Computed values

OFR2 run on NbSnTeS2Se (space group Cm) finished: density of states within about 0.4 eV of the Fermi level = 0.390 states/eV per atom
r2SCAN-L run on trigonal Mo2O8W (space group P-3m1), +1% biaxial strain in the (001) plane finished: density of states within about 0.4 eV of the Fermi level = 0.298 states/eV per atom
r2SCAN run on monoclinic Co2Sc4Sn5 (space group C2/m) finished: density of states within about 0.4 eV of the Fermi level = 0.575 states/eV per atom
LDA run on monoclinic C8H4As2 (space group P21/c), at 4.5 GPa (remark: doubtful) finished: density of states within about 0.4 eV of the Fermi level = 0.053 states/eV per atom
LAK run on NdRh6Ge4 (space group P-6m2) finished: density of states within about 0.4 eV of the Fermi level = 0.387 states/eV per atom
BLYP run on orthorhombic C3TaTi3 (space group Cmcm) finished: density of states within about 0.4 eV of the Fermi level = 0.379 states/eV per atom
PBEsol run on tetragonal AlGaNi12Ta2 (space group I4/mmm) finished: density of states within about 0.4 eV of the Fermi level = 0.380 states/eV per atom
SCAN+rVV10 run on Sc3UCo6Ge2 (space group P3m1), +3% biaxial strain in the (0001) plane finished: density of states within about 0.4 eV of the Fermi level = 0.880 states/eV per atom